Simulation summary

gallium(III) arsenide (GaAs), Hᵢ–Sn_Ga, charge +1, spin 1/2, about C3v symmetry, nucleus: As with 3 Ga at 2.47 Å and 1 Sn at 2.60 Å, 2.6 Å from the atom with the most spin, mean of 3 alike by DD-PBE0 on HSE06 geometries (remark: this charge is never the stable one) → CQ(⁷⁵As) 59.2 MHz, Voronoi spin population of the atom 0.072 electrons